Computed values

CdZn6Se7 (R3m), (0001)-plane biaxial strain: +1.5% by HSE06 hybrid DFT -> electron effective mass m* 0.13 m₀
BaMgAg2V2O8 (P-3) by DFT (PBEsol) (remark: doubtful) -> electron effective mass m* 0.91 m₀
NaCaClBr2 (Cmcm) by TASK -> electron effective mass m* 0.95 m₀
RbPbIBr2 (Cmc21) by r2SCAN meta-GGA -> electron effective mass m* 0.53 m₀
C7H9NO2S (P1) by DFT-LDA (remark: doubtful) -> electron effective mass m* 1.85 m₀
Ag3TaS3Te (R3m) by HSE06 hybrid DFT (remark: doubtful) -> electron effective mass m* 1.15 m₀
C10H8Cl2CuI2N2 (P-1), +1.5% uniaxial strain along [100] by r2SCAN meta-GGA (remark: doubtful) -> electron effective mass m* 3.39 m₀
C6H14N4O4Se2 (P-1) by rVV10 (remark: doubtful) -> electron effective mass m* 3.74 m₀
In3AlGaP2As3 (Pm), under uniaxial strain of -2.4% in the [001] direction, other dimensions fixed by DFT (PBEsol) -> electron effective mass m* 0.06 m₀
C6H2B2Cl2O4 (P-1), P = 1 GPa by TASK (remark: doubtful) -> electron effective mass m* 2.61 m₀
LiH3NBr (P21), on the lattice of LiH3NI by DFT-LDA -> electron effective mass m* 0.46 m₀
CdBi2S4 (R-3m), +0.75% axial strain in the [1-100] direction by rev-vdW-DF2 -> electron effective mass m* 0.21 m₀
fcc argon (Fm-3m), P = 4 GPa by rVV10 -> electron effective mass m* 0.46 m₀; vs measured: Ar (solid, Fm-3m) at ambient pressure: electron mass = 0.45 m_e (from Wannier series of methyl iodide impurity, impurity absorption spectra)
Pb4CdSeTe4 (I4/mmm) by SCAN+rVV10 -> electron effective mass m* 0.20 m₀
SrBrCl (Cmmm) by rev-vdW-DF2 -> electron effective mass m* 0.39 m₀
NaLaTi2O6 (sodium lanthanum titanate) (P4/mmm), (100)-plane biaxial strain: -1% by DFT (PBEsol) (remark: doubtful) -> electron effective mass m* 0.59 m₀
BeCd6Te7 (R3) by DFT (PBEsol) -> electron effective mass m* 0.08 m₀
In2AlGaSe4 (P1), +1.6% biaxial strain in the (010) plane by DFT (PBEsol) -> electron effective mass m* 0.18 m₀
SrCF (C2/m) by r2SCAN meta-GGA -> electron effective mass m* 0.87 m₀
wurtzite AlAs (P63mc), -1% uniaxial strain along [0001] by DFT (PBEsol) (remark: doubtful) -> electron effective mass m* 0.31 m₀; vs measured: unstrained AlAs (F-43m): electron mass = 0.71 m_e (density-of-states, X minimum)
Ca2LaBiO6 (C2/m) by DFT (PBEsol) -> electron effective mass m* 0.55 m₀
KMg4As3 (R-3m) by TASK -> electron effective mass m* 0.37 m₀
GaBiTa2O8 (Cm) by DFT (PBEsol) (remark: doubtful) -> electron effective mass m* 2.68 m₀
C4H20Cl6Ir2O6 (P-1), -1.6% biaxial strain in the (001) plane by r2SCAN+D3(BJ) (remark: doubtful) -> electron effective mass m* 4.08 m₀
Na4GaI5 (C2/m) by DFT (PBEsol) (remark: doubtful) -> electron effective mass m* 0.51 m₀
HgInBr4 (P-1) by TASK -> electron effective mass m* 1.63 m₀
ZnAl4As4S (R3m), (0001)-plane biaxial strain: -3.6% by TASK -> electron effective mass m* 0.33 m₀
C10H6Te2 (P-1), (001)-plane biaxial strain: -1.2% by r2SCAN+D4+SOC -> electron effective mass m* 1.78 m₀
NaNCO (R3m), -2.4% biaxial strain in the (0001) plane by TASK -> electron effective mass m* 0.66 m₀
C2H4O2SSe (Pc) by MS-PBEl -> electron effective mass m* 1.18 m₀
Al5As4Sb (I-4), +2.25% uniaxial strain along [001], other dimensions held by HSE06 hybrid DFT -> electron effective mass m* 0.32 m₀
Rb2KAu3Bi2 (R-3m), +3% shear strain between [0001] and [11-20] by r2SCAN meta-GGA -> electron effective mass m* 0.32 m₀